DFT results

We ran r²SCAN on an O atom (neighbours Zn at 1.92 Å (which has 4 O), Zn at 2.11 Å (5 O), In at 2.12 Å (6 O), In at 2.16 Å (6 O)) in reduced-density amorphous InGaZnO$_{4}$ (ρ = 5.24 g cm⁻³) (pristine, quenched model 2) (remark: not checked against measurements; a learned potential made the glass) and found that its initial-state O 1s binding-energy shift (relative to its element's mean in the defect-free film) is -0.30 eV.